Ru(CH<sub>2</sub>CHCH<sub>2</sub>)_ads on ruthenium (0001) was studied in rev-vdW-DF2, where its net Bader charge of the adsorbate equals 0.07 e, its change in work function due to adsorption of one adsorbate per 1.02 nm² equals -0.65 eV and its maximum harmonic vibrational wavenumber of the adsorbate equals 3123 cm-1.